{"formula": "AgScO₂(0001) on BaBiO₃(201̄)", "xc": "r2SCAN+rVV10 with HSE06 band edges", "valence offset (film less substrate) [eV]": -0.63, "conduction offset (film less substrate) [eV]": 2.30}
{"formula": "InSb(100) on AgInTe₂(001), fit 2", "xc": "r2SCAN+rVV10 with HSE06 band edges", "remark": "not checked against measurements", "valence offset (film less substrate) [eV]": 0.16, "conduction offset (film less substrate) [eV]": -0.55}